Simulation summary

PtSSe (Cm, No. 8), I-on-Se substitution (I_Se) (site 3 of 4), 12.5% I | DFT (LDA) | theoretical gap between the highest occupied and lowest unoccupied levels: 0.000 eV
In6NP5 (Pmm2), Fe substituting for In (site 4 of 4), 1 in 12 | N12 (remark: doubtful: the moment doesn't fit the electron count, so bands are partly filled on this k-mesh) | theoretical gap between the highest occupied and lowest unoccupied levels: 0.000 eV
β-LiFePO₄ | DFT-PBEsol | theoretical gap between the highest occupied and lowest unoccupied levels: 0.000 eV
ordered In₀.₅Al₀.₅As₀.₂₅Sb₀.₇₅ (Cm, No. 8), Ge-on-As substitution (Ge_As) (next to 3 Al and 1 In), 1 in 6 | DFT (LDA) | theoretical gap between the highest occupied and lowest unoccupied levels: 0.000 eV
In₆AlAs₂Sb₅ (Cm, No. 8) | DFT-HSE06 | theoretical gap between the highest occupied and lowest unoccupied levels: 0.033 eV
ordered InP₀.₅As₀.₂₅Sb₀.₂₅ (Cm, No. 8), S-on-As substitution (S_As) (site 2 of 2), 1 in 4 | DFT-PBEsol | theoretical gap between the highest occupied and lowest unoccupied levels: 0.000 eV
NiWO4 (P2/c), Al substituting for W, 25% Al | M06-2X (remark: not the ground state) | theoretical gap between the highest occupied and lowest unoccupied levels: 4.093 eV | net spin magnetization integrated over the cell: 5 μ_B | largest local magnetic moment (spin contribution): 1.776 μ_B
GdVO4 (I41/amd), P substituting for O, 1 in 24 | DFT-HSE06 | theoretical gap between the highest occupied and lowest unoccupied levels: 1.493 eV | net spin magnetization integrated over the cell: 43 μ_B | largest local magnetic moment (spin contribution): 6.953 μ_B
CdSnPAs (I212121), Sb substituting for As, 1 in 8 | DFT-PBEsol | theoretical gap between the highest occupied and lowest unoccupied levels: 0.000 eV
Tl₂Te₃ (C2/m, No. 12) | DFT-HSE06 | theoretical gap between the highest occupied and lowest unoccupied levels: 0.000 eV
Al₆NAsSb₄ (C2, No. 5), Te-on-Sb substitution (Te_Sb) (site 1 of 4), 4.17% Te | DFT (LDA) | theoretical gap between the highest occupied and lowest unoccupied levels: 0.000 eV
NaBaAgSnSe₄ (I4̄, No. 82), Sr-on-Na substitution (Sr_Na), 1 in 4 | DFT-PBEsol | theoretical gap between the highest occupied and lowest unoccupied levels: 0.000 eV
Mg₂Ni₃O₈ (C2/m, No. 12), Rh-on-Ni substitution (Rh_Ni) (site 1 of 2), 1 in 6 | vdW-DF-C09 | theoretical gap between the highest occupied and lowest unoccupied levels: 0.000 eV
ZrPdAs (P6₃/mmc, No. 194), Ti-on-Zr substitution (Ti_Zr) (site 1 of 2), 1 in 16 | DFT-PBEsol | theoretical gap between the highest occupied and lowest unoccupied levels: 0.000 eV
epsilon-InSe (P-6m2), Nb substituting for Se (site 2 of 2), 1 in 16 | DFT-HSE06 | theoretical gap between the highest occupied and lowest unoccupied levels: 0.176 eV
perovskite ScVO₃, neutral F interstitial (Fᵢ), 40-atom cell | DFT-PBEsol | theoretical gap between the highest occupied and lowest unoccupied levels: 0.000 eV